2H-tungsten(IV) selenide, complex formed by W-site Ta and Se-site N (Ta_W–N_Se), 2H polytype, at the measured lattice, charge 0, Cs symmetry, atom: the defect's N, with 2 W and 1 Ta as neighbours / r²SCAN / single-atom (Einstein) wavenumber (stiffest axis, with all other atoms held): 606 cm-1 / single-atom (Einstein) wavenumber (middle axis, with all other atoms held): 580 cm-1 / single-atom (Einstein) wavenumber (softest axis, with all other atoms held): 550 cm-1
phosphorus vacancy near the heterointerface of pseudomorphic In0.5Ga0.5As grown on InP(001), 5.2 Å inside the InP layer from interface no. 1, 4-fold In coordination / TASK (remark: one site in one model; one charge is only metastable; the same calculation in HSE06 missed its lab check) / transition level above valence band of In0.5Ga0.5As (+3/+2): -0.24 eV / transition level above valence band of In0.5Ga0.5As (+3/+1): -0.48 eV / transition level above valence band of In0.5Ga0.5As (+2/+1): -0.72 eV
Rh(CH2CHCH2)(CO)2 adsorbed on Si-terminated MnP-type RhSi(011) (axes b < a < c) precovered with 3.8 N(CH3)2 per nm², 1.58 nm² cell / rev-vdW-DF2 / C-O bond length within the adsorbate: 1.19 Å
In-Ga-Zn oxide (amorphous, 1:3:2 metal atomic ratio), Zn atom (with a share of the trapped electrons; neighbours O at 1.97, 2.04 and 2.13 Å; nearest metal In at 2.57 Å; 2.4 Å from the defect) at interstitial H (charge -1; as a hydroxyl; nearest metals Zn at 2.4 Å, Zn at 2.4 Å, Zn at 2.4 Å, Ga at 2.6 Å and In at 2.7 Å) / r²SCAN (remark: a learned potential made the glass; metals trap two of the electrons, and in HSE06 such forms are almost never as stable as charge +1; includes a lasting rearrangement of the glass) / gain of s electrons in the atom's sphere (relative to the same atom without the defect): 0.06
monoclinic gallium sesquioxide, Ga-site Zn (Zn_Ga), on Ga bonded to 4 O at 1.84 Å on average, magnetization 1 μB per cell at charge 0 and 0 μB per cell at charge -1, not the lowest-energy form at charge -1 / r²SCAN (remark: the host also self-traps holes; such energies were too low in their lab check) / vertical photoionization energy (hole release from charge 0): 0.94 eV
amorphous In-Ga-Zn oxide (In:Ga:Zn = 2:1:3), Zn atom (bonded to 3 O and 1 H; to 4 O without the defect; 1.67 Å from the defect) at an O vacancy holding two H (charge +2; as one H on metal and a hydroxyl; the missing O was bonded to 1 Ga and 3 Zn; nearest metals Zn at 1.9 Å, Zn at 2.0 Å, Zn at 2.3 Å, Ga at 3.1 Å and Zn at 3.4 Å) / HSE06 on r2SCAN geometries (remark: such values missed their lab check; a learned potential made the glass) / quadrupole coupling C_Q of ⁶⁷Zn: 11.8 MHz
reaction Al(N(CH3)2)2Cl* → Al(N(CH3)2)2* + Cl* on Al/Cu-terminated θ-CuAl2(101) / rev-vdW-DF2 (remark: this method puts whole depositions too far uphill) / reaction energy (each species adsorbed separately): 0.47 eV
zircon-type ZrSiO4, Zr-site Ge (Ge_Zr) / HSE06 (remark: the host's gap may be too narrow) / transition level above valence band (0/-2): 3.76 eV / transition level below conduction band (0/-2): 2.70 eV
(101) surface of α-cristobalite SiO2 with 4.9 Q³ silanols per nm², reaction O-Zr(NEtMe)3* + OH → O-Zr(NEtMe)2(NMeCHMe)* + H2O (hydrogen abstraction by a radical; following O-H* + Zr(NEtMe)4 → O-Zr(NEtMe)3* + HNEtMe; the grafted Zr is bonded to one O and one OH of the surface), lateral cell size 1.63 nm² / HSE06-D3(BJ)//r2SCAN+rVV10 (remark: not checked against measurements) / reaction energy (from the separated reactants to the separated products): -1.30 eV
reaction AlCpI2* → AlCpI* + I* on Al-terminated Ni2Al3(10-11) / harmonic transition-state theory on optB88-vdW//rev-vdW-DF2 (remark: the same calculation in rev-vdW-DF2 missed its lab check on barriers; an adsorbate's ring lies on the surface, and has nearly left its metal) / log10 of the forward rate constant in s⁻¹ (200 °C): 12.1 / log10 of the forward rate constant in s⁻¹ (300 °C): 12.2 / log10 of the forward rate constant in s⁻¹ (400 °C): 12.3
β-trisilicon tetranitride, Si-site Ir (Ir_Si), charge 0, spin 1/2, about Cs symmetry, nucleus: N with 2 Si at 1.69 to 1.71 Å and 1 Ir at 1.97 Å, 1.97 Å from the atom with the most spin, mean of 2 alike / PBEsol on HSE06 geometries / isotropic ¹⁴N hyperfine coupling a: 3.92 MHz / axial ¹⁴N hyperfine coupling b (A∥ = a + 2b): 4.78 MHz / quadrupole coupling eQVzz/h of ¹⁴N: -2.48 MHz / net spin on the atom (in its Voronoi cell): 0.096 electrons
zinc-blende gallium monoarsenide, complex formed by Ga-site Sn and an As-on-Ga antisite (Sn_Ga–As_Ga), charge 0, spin 1/2, about Cs symmetry, nucleus: Ga with 4 As at 2.45 to 2.46 Å, 8.1 Å from the atom with the most spin, mean of 2 alike / PBEsol on HSE06 geometries (remark: the isotropic part lacks core polarization) / isotropic ⁶⁹Ga hyperfine coupling a: 64.2 MHz / axial ⁶⁹Ga hyperfine coupling b (A∥ = a + 2b): 0.76 MHz
amorphous Al2O3 bearing 7.2 fluorine atoms per square nanometer, C atom (bonded to 3 H and C; one of 3 alike) of intact adsorbed GaEt3, surface coverage 0.90 nm⁻² / PBEsol ΔSCF on r2SCAN+rVV10 geometries (remark: not checked against measurements; one small patch, and a learned potential made the glass; the surface is metastable, as it has a lower form; a bond of the surface opens) / core-level C 1s binding-energy shift (relative to C bonded to 3 H and C in gaseous GaEt3): 0.42 eV
amorphous TiO2, reaction Ti-O + H2S → Ti-SH + H-O of one molecule with one Ti-O bond, at one 2.08 Å bond picked for a low transition state and for a low product, with the attacked Ti bonded to 5 O, and the leaving O to 2 Ti at an angle of 143° to the bond / r2SCAN on r2SCAN+rVV10 geometries (remark: the same calculation in r2SCAN+rVV10 missed its lab check on reaction energies; a learned potential made the glass; other bonds change too; the search is unsure in glasses with a metal; the attacked bond doesn't fully break; includes a lasting rearrangement of the glass) / reaction energy (from the free gas and the empty glass, negative if favourable): 0.36 eV
the gas-phase silylation Rh(acac)(cod) + SiH2Cl2 → Rh(SiHCl2)(cod) + Hacac, Hacac: acetylacetone (enol), acac: acetylacetonate, cod: 1,5-cyclooctadiene / PBE0-D3(BJ)//ωB97X-D3(BJ) (remark: not checked against measurements) / transition-state enthalpy at 298 K (relative to the separated reactants, singlet path, step 2 of 2): 58.0 kJ/mol
In-Ga-Zn oxide (amorphous, 10:1:1 metal atomic ratio), O atom (bonded to 4 In; 3.31 Å from the defect) at an O vacancy holding one H (charge +1; as H on metal; the missing O was bonded to 2 Ga and 1 Zn; nearest metals Ga at 1.8 Å, Zn at 1.9 Å, Ga at 2.8 Å, Ga at 3.2 Å and In at 3.5 Å) / r²SCAN (remark: not checked against measurements; a learned potential made the glass; without the cell's charged background, about 0.2 eV higher per unit of positive charge; with the core hole its sign may differ) / initial-state O 1s binding-energy shift (relative to its element's mean in the defect-free film): -0.32 eV / initial-state O 1s binding-energy shift (relative to the same atom without the defect): -0.08 eV